DFT results

Q: What does PBE give for Sr2PdZnSi6 in Cm?
A: The minimum nearest-neighbour distance is 2.447 Å.

Q: What does PBE give for magnesium metasilicate (MgSiO3) in C2/m?
A: The minimum nearest-neighbour distance is 1.605 Å.

Q: What does PBEsol give for Na2Ag3Cl5 in C2/m?
A: The minimum nearest-neighbour distance is 2.708 Å.

Q: What does r2SCAN give for Cd2P3I in C2/c?
A: The minimum nearest-neighbour distance is 2.187 Å.